Relaxed structures from a DFT study of a Ga dangling bond (backed by three As) near the interface of Al2O3 on In0.5Ga0.5As(110)

They can include metastable forms and reference structures, such as a clean host or a free molecule. Learned potentials proposed many of the starting structures, and made any amorphous part.

A reaction's end (Al60As54Ga30H5In24O90, net moment 1 μB), relaxed in HSE06:
263
Lattice="11.849 0 0 0 12.4576 0 0.4713 -0.3127 30.4117" pbc="T T T"
H 6.171 5.787 0.034
As 1.644 4.152 0.166
As 1.595 8.274 0.203
As 7.364 8.43 0.188
As 1.634 0.013 0.316
As 7.251 4.752 0.347
Ga 9.24 1.826 0.538
Ga 3.053 6.241 0.527
Ga 8.89 6.636 0.635
Ga 8.949 10.134 0.738
Ga 2.719 10.33 0.849
As 7.723 12.318 0.761
Ga 2.756 2.124 0.894
H 8.588 0.039 2.008
In 0.219 4.155 2.37
In 0.245 8.252 2.449
As 10.409 6.221 2.525
In 6.058 8.254 2.466
In 0.196 12.396 2.516
In 5.988 4.223 2.614
As 4.374 6.252 2.639
As 4.403 10.293 2.627
As 4.451 2.111 2.651
As 10.506 2.059 2.678
As 10.459 10.3 2.65
In 5.877 12.409 2.681
As 7.662 4.127 4.616
As 1.686 4.16 4.589
Ga 9.025 6.219 4.618
As 1.693 8.276 4.642
As 7.625 8.273 4.587
As 1.727 -0.028 4.651
As 7.603 -0.038 4.669
Ga 9.002 2.03 4.665
Ga 3.054 2.084 4.716
Ga 3.077 6.227 4.702
Ga 3.065 10.338 4.711
Ga 8.998 10.342 4.658
In 0.113 -0.027 6.709
As 10.363 2.042 6.735
In 0.107 4.12 6.677
In 6.062 4.122 6.712
As 4.457 6.189 6.742
As 10.361 6.192 6.709
In 6.057 8.257 6.696
In 11.935 8.279 6.698
As 4.468 10.339 6.734
As 10.357 10.362 6.721
In 6.039 -0.024 6.772
As 4.447 2.057 6.764
As 1.705 -0.037 8.788
As 7.634 -0.027 8.841
Ga 9.01 2.041 8.816
Ga 3.061 2.05 8.829
As 1.686 4.117 8.78
As 7.641 4.111 8.804
Ga 3.062 6.19 8.781
Ga 9.01 6.188 8.8
As 1.692 8.268 8.767
As 7.649 8.264 8.779
Ga 3.071 10.339 8.772
Ga 8.998 10.354 8.786
As 4.453 6.175 10.819
As 4.475 10.33 10.798
As 10.357 10.342 10.844
In 6.025 -0.025 10.913
In 11.969 -0.043 10.874
As 4.429 2.036 10.907
As 10.367 2.033 10.892
In 6.039 4.099 10.882
In 11.973 4.098 10.89
As 10.379 6.177 10.881
In 6.047 8.243 10.851
In 11.965 8.268 10.861
As 1.746 -0.086 12.935
As 1.758 4.094 12.95
Ga 3.103 6.179 12.871
Ga 8.991 6.172 12.947
As 1.748 8.262 12.905
Ga 3.154 10.325 12.866
Ga 8.908 10.356 12.852
As 7.576 -0.012 13.014
Ga 3.105 2.003 13.017
Ga 8.972 2.031 12.952
As 7.596 4.111 12.992
As 7.606 8.23 12.952
In 11.846 -0.117 14.879
As 10.456 2.05 14.943
In 11.944 8.321 14.937
As 10.267 10.287 14.86
As 4.583 10.383 14.876
In 12.038 4.101 15.031
As 4.373 6.158 14.981
As 10.433 6.17 14.983
In 6.002 8.206 15.041
In 5.986 4.08 15.089
As 4.451 1.988 15.152
In 6.233 -0.012 15.313
Ga 2.605 6.438 16.698
Ga 3.022 10.287 16.733
As 1.619 -0.108 16.916
As 7.888 3.859 16.947
Ga 8.935 10.262 16.934
Ga 2.801 2.014 17.021
Ga 9.015 6.033 16.992
As 1.374 8.47 17.144
Ga 9.523 1.821 17.225
As 7.577 8.069 17.165
As 1.48 4.234 17.322
As 7.821 -0.014 17.44
H 3.976 10.396 18
H 7.122 3.978 18.247
O 3.585 6.606 18.331
O 10.338 9.947 18.293
O 10.76 2.75 18.427
O 9.961 5.499 18.837
O 3.401 1.423 18.891
Al 11.297 4.357 19.039
O 10.459 0.414 19.08
O 4.986 4.03 19.134
Al 10.996 11.293 19.217
Al 2.105 0.107 19.282
Al 3.798 5.25 19.404
Al 3.871 7.816 19.575
Al 7.048 8.409 19.613
O 5.171 8.994 19.578
Al 9.748 9.062 19.729
O 8.058 9.834 19.687
O 0.809 11.137 19.726
Al 11.157 1.764 19.946
O 8.769 7.62 19.866
Al 4.028 2.647 19.988
O 6.28 11.531 20.063
O 2.788 4.046 20.229
Al 9.008 5.987 20.247
O 1.106 1.325 20.26
O 2.313 8.338 20.348
Al 4.867 10.582 20.329
O 3.212 11.249 20.251
O 5.946 2.262 20.405
Al 6.244 3.98 20.391
O 0.746 5.687 20.432
O 7.355 5.344 20.532
O 4.535 6.466 20.514
Al 1.902 10.075 20.536
O 10.944 3.565 20.703
O 11.293 8.495 20.675
Al 6.332 0.64 20.752
O 10.079 10.683 20.772
Al 8.113 11.159 20.764
Al 0.808 7.366 20.909
O 8.057 0.482 21.117
O 6.704 7.907 21.384
Al 1.672 4.585 21.487
Al 5.946 6.281 21.598
O 10.68 1.169 21.698
O 3.554 2.101 21.668
Al 1.858 1.753 21.783
O 5.447 4.464 21.907
O 9.843 5.888 21.863
Al 11.191 9.9 21.978
O 5.264 0.379 22.074
O 4.993 10.155 22.102
Al 9.023 1.369 22.235
Al 10.236 4.154 22.224
O 1.2 9.921 22.15
O 7.767 10.439 22.391
O 1.142 3.167 22.509
Al 6.462 9.214 22.539
O 8.762 3.103 22.6
O 2.633 5.398 22.72
O 0.585 7.052 22.721
O 1.42 0.468 22.95
Al 4.832 1.934 22.986
Al 10.645 7.109 22.999
Al 11.476 0.383 23.059
O 5.205 6.551 23.165
O 10.434 8.836 23.189
Al 4.777 11.575 23.236
Al 4.33 4.988 23.329
O 11.05 11.2 23.293
O 8.95 0.398 23.716
O 11.145 4.343 23.712
Al 1.98 9.625 23.711
O 2.903 8.141 23.825
O 6.465 1.934 23.885
Al 1.975 6.58 23.912
Al 7.973 11.342 23.935
O 4.289 3.376 24.037
O 4.099 0.696 24.141
Al 7.62 3.262 24.102
O 3.221 10.858 24.12
O 6.146 8.692 24.171
O 6.281 11.661 24.188
Al 0.475 2.952 24.291
O 11.193 1.514 24.374
Al 4.537 7.605 24.393
Al 2.359 0.529 24.468
O 6.945 4.717 24.626
O 10.138 6.661 24.618
Al 10.733 10.002 24.597
O 2.073 2.202 24.944
O 3.609 5.985 24.903
O 0.707 9.643 24.9
O 8.887 10.249 24.951
Al 9.513 1.244 25.231
Al 6.037 0.647 25.261
O 8.843 2.885 25.342
Al 11.246 5.292 25.256
O 0.92 6.35 25.385
Al 3.702 2.749 25.565
O 12.099 3.798 25.85
Al 6.568 8.455 25.884
O 2.072 -0.233 26.017
O 7.736 0.467 25.974
Al 3.341 10.996 25.96
O 7.541 6.962 26.059
Al 9.289 6.984 26.15
O 4.844 8.106 26.113
O 5.016 1.751 26.322
Al 6.862 5.263 26.257
O 4.95 11.416 26.293
O 10.793 10.271 26.378
Al 3.797 5.569 26.632
O 3.002 3.948 26.726
Al 0.687 9.886 26.746
O 10.213 5.604 26.758
O 2.55 9.654 26.782
Al 8.991 10.054 26.77
O 10.098 1.394 26.883
O 7.152 9.766 26.899
O 5.388 5.369 27.058
Al 1.2 6.771 27.129
Al 9.008 3.003 27.154
Al 1.333 3.63 27.239
O 9.464 8.327 27.267
O 7.735 4.241 27.436
O 2.915 6.919 27.427
Al 3.76 8.52 27.492
O 12.168 8.227 27.565
Al 7.94 0.31 27.74
Al 5.776 10.681 27.669
Al 1.773 0.269 27.798
O 0.968 1.936 27.803
O 0.754 5.23 27.941
O 0.566 11.37 27.921
O 9.093 11.428 27.945
Al 4.962 1.13 28.058
O 3.408 0.452 28.229
Al 11.112 1.816 28.244
O 6.301 -0.177 28.281
O 8.071 1.961 28.311
O 10.417 3.469 28.326
Al 10.87 5.172 28.348
O 4.761 9.527 28.455
Al 10.682 8.226 28.602
Al 10.773 11.396 28.692
Al 6.922 3.265 28.785
O 5.42 2.497 28.985
O 10.514 6.581 29.335
O 10.824 0.576 29.435
O 10.601 9.778 29.465
H 4.599 5.951 29.787
